Calculated properties

## RuSn in P63/mmc
SCAN results
V/N: 19.4 A^3/atom

## Cu3Sn2Pb in R32
hybrid DFT (HSE06) results
V/N: 19.7 A^3/atom